Calculations on Si on Hf's site next to a vacancy of O in HfO2 (Pca21) (charge +1, spin 1/2, on the O site with 4 Hf at a mean 2.18 Å, about C1 symmetry, nucleus: Hf with 6 O at 2.03 to 2.23 Å, 3.48 Å from the atom with the most spin) with r2SCAN on HSE06 geometries (remark: hardly checked against measurements for such a metal; the electron may be partly the host's own; the orbital term is left out, and may be large; the isotropic part lacks core polarization) yield an isotropic ¹⁷⁷Hf hyperfine coupling a of 104 MHz and an axial ¹⁷⁷Hf hyperfine coupling b (A∥ = a + 2b) of 10.9 MHz.
Calculations on C on O's site next to Y on Zr's site in HfZrO4 (Pc) (polar orthorhombic phase, Hf and Zr in alternate (001) planes, charge 0, spin 1/2, on the O site with 2 Hf and 1 Zr at a mean 2.11 Å, about C1 symmetry, nucleus: Hf with 6 O at 2.05 to 2.24 Å and 1 C at 2.17 Å, 2.17 Å from the atom with the most spin) with HSE06 (remark: this charge is never the stable one; the isotropic part lacks core polarization) yield an isotropic ¹⁷⁷Hf hyperfine coupling a of -14.2 MHz and an axial ¹⁷⁷Hf hyperfine coupling b (A∥ = a + 2b) of -0.62 MHz.
Calculations on Bi(Hf) in zircon-type hafnium silicate (charge 0, spin 1/2, about D2d symmetry, nucleus: Hf with 8 O at 2.10 to 2.29 Å, 3.65 Å from the atom with the most spin, mean of 4 alike) with HSE06 (remark: the isotropic part lacks core polarization) yield an isotropic ¹⁷⁷Hf hyperfine coupling a of -4.36 MHz and an axial ¹⁷⁷Hf hyperfine coupling b (A∥ = a + 2b) of -0.16 MHz.
With PBEsol on HSE06 geometries, we obtain for a nearest-neighbor Hf(Al)–Zr(Al) pair in corundum (aluminum oxide) (charge +1, spin 1/2, about C3 symmetry, nucleus: Hf with 6 O at 2.00 to 2.13 Å, part of the defect, 2.75 Å from the atom with the most spin) (remark: hardly checked against measurements for such a metal; the orbital term is left out, and may be large; the isotropic part lacks core polarization) an isotropic ¹⁷⁷Hf hyperfine coupling a of 17.0 MHz and an axial ¹⁷⁷Hf hyperfine coupling b (A∥ = a + 2b) of 6.08 MHz.
With DD-PBE0 on HSE06 geometries, we obtain for Hf on Zr's site next to Ti on Zr's site in monoclinic ZrO2 (P21/c) (charge -1, spin 1/2, about C1 symmetry, nucleus: Hf with 7 O at 2.07 to 2.26 Å, part of the defect, 3.43 Å from the atom with the most spin) (remark: hardly checked against measurements for such a metal; the isotropic part lacks core polarization) an isotropic ¹⁷⁷Hf hyperfine coupling a of -0.35 MHz and an axial ¹⁷⁷Hf hyperfine coupling b (A∥ = a + 2b) of 0.06 MHz.
With HSE06, we obtain for Hf(Ga) in cubic gallium arsenide (charge 0, spin 1/2, about D2 symmetry, nucleus: Hf with 4 As at 2.58 to 2.59 Å, part of the defect and with the most spin) (remark: hardly checked against measurements for such a metal; the orbital term is left out, and may be large; the isotropic part lacks core polarization) an isotropic ¹⁷⁷Hf hyperfine coupling a of -4.58 MHz and an axial ¹⁷⁷Hf hyperfine coupling b (A∥ = a + 2b) of 9.39 MHz.